DFT results

PbCd [#109] / r²SCAN / formation energy from the elements 0.09 eV/atom
W2Ga3Ag3O12 [#230] / r²SCAN+U / formation energy from the elements -1.68 eV/atom